Calculated properties

Compound & Case & Theory & Remark & Thermodynamic charge-state transition energy (+2/+1) from the top of the silicon valence band [eV] \\
\hline
P on Si's site with added H near the interface of Si4O5N2 on Si(001) & 7.7 Å into the Si from interface 1 & r2SCAN & one site in one model; a metastable level in HSE06; its depth differs with its charge; the same calculation in HSE06 missed its lab check & 0.16 \\